Simulation summary

HgZnTe2 (1 0 0) (space group Pna21), 11.5 Å slab by DFT (PBEsol) => specific surface energy 0.2 J m⁻²
In2PSb (1 0 0) (space group Ima2), 10.9 Å slab by r2SCAN+SOC (remark: doubtful: it includes the strain energy of another functional's geometry) => specific surface energy 0.5 J m⁻²